Ca5MgTe6 (space group C2/m), interstitial Te by r2SCAN+rVV10 with HSE06 band edges (remark: further charges may be stable) => (+2/+1) level relative to the valence band maximum 0.41 eV, (+2/+1) level's depth below the conduction band minimum 1.96 eV, (+1/0) level relative to the valence band maximum 0.47 eV, (+1/0) level's depth below the conduction band minimum 1.90 eV, (0/-2) level relative to the valence band maximum 2.32 eV, (0/-2) level's depth below the conduction band minimum 0.05 eV
Pr2AlGe6 (space group C2/m), (110) facet, terminated by 2 Ge, with Ge beneath by r²SCAN => electron work function 4.07 eV
elpasolite Rb2KFeF6, (110) facet, terminated by 2 F, with Rb2KFeF2 beneath by r2SCAN+U => vertical relaxation of surface fluorine (negative towards the centre of the slab) -0.24 Å
Cu2P7 (space group C2/m), H interstitial defect, growth conditions giving the lowest defect formation energy by r2SCAN with HSE06 band edges (remark: further charges may be stable) => defect formation energy at the valence band maximum (q = +1) 0.80 eV, defect formation energy at the valence band maximum (q = 0) 1.64 eV, defect formation energy at the valence band maximum (q = -1) 2.31 eV
Mg2CdSe3 (space group Cc), interstitial Se by r2SCAN+rVV10 with HSE06 band edges => (+2/+1) level relative to the valence band maximum 0.62 eV, (+2/+1) level's depth below the conduction band minimum 2.26 eV, (+1/0) level relative to the valence band maximum 0.64 eV, (+1/0) level's depth below the conduction band minimum 2.25 eV, (0/-1) level relative to the valence band maximum 2.74 eV, (0/-1) level's depth below the conduction band minimum 0.15 eV
WP2 (space group Cmc21), (010) surface, ending in P over W by r²SCAN => electron work function 4.95 eV
LiTlHPO3 (space group C2), P monovacancy by r2SCAN+rVV10 with HSE06 band edges => ZPL of the conduction-band-to-defect transition (initial charge state 0) 3.07 eV, relaxation energy for electron capture in charge state 0 1.83 eV, PL band maximum ħω_max for radiative capture of a CBM electron in charge state 0 1.24 eV, emission FWHM at 300 K for electron capture in charge state 0 0.93 eV
SrAu2O4 (space group I4_1/a), Au antisite on the Sr site, μi fixed by the host's decomposition phases by r2SCAN with HSE06 band edges => defect formation energy at the valence band maximum (q = 0) 3.64 eV, defect formation energy at the valence band maximum (q = -1) 5.64 eV
antiperovskite Fe3PtN, (100) facet, FePt-terminated, with Fe2N beneath and, on the other side, Fe2N-terminated, with FePt beneath by r²SCAN => average surface energy 1.78 J/m², mean surface stress (fxx + fyy)/2 (tension positive) 2.5 N/m
corundum (alumina), S-on-O substitution by DD-RSH-CAM (remark: further charges may be stable) => (+4/+2) level relative to the valence band maximum 2.70 eV, (+4/+2) level's depth below the conduction band minimum 7.35 eV, (+2/0) level relative to the valence band maximum 3.16 eV, (+2/0) level's depth below the conduction band minimum 6.89 eV
cubic CaMn7O12 by r2SCAN+U => net magnetic moment μ 1.35 μ_B/atom
La3FeInS7 (space group P63), (10-10) surface, ending in S over S and La by r²SCAN => surface energy per unit area 0.65 J/m²
cadmium pyroborate (space group P-1), N-on-O substitution, site multiplicity 2, Wyckoff letter i, coordinates 0.48, 0.15, 0.7 by r2SCAN with HSE06 band edges => N_unpaired (q = +1) 0.00, N_unpaired (q = 0) 1, N_unpaired (q = -1) 0.00
alumotantite (aluminum tantalate), (110) facet, O-terminated, with Al beneath by r²SCAN => energy of filled surface states above the top of the valence band 0.11 eV, isotropic part of the surface stress tensor (positive for tension) -1.4 N/m
NiSiGe (50% Ge) (space group Pnma), substitutionally disordered alloy by r²SCAN => average Ni–Si bond length 2.35 Å, average Ni–Ge bond length 2.40 Å, mean separation between nearest-neighbor silicon atoms 2.70 Å, average Si–Ge bond length 2.74 Å, mean separation between nearest-neighbor germanium atoms 2.78 Å
Sr2DyNbO6 (space group P2_1/c), Sr antisite on the Dy site, growth conditions giving the lowest defect formation energy by r2SCAN with HSE06 band edges => formation energy with the Fermi level at midgap 0.25 eV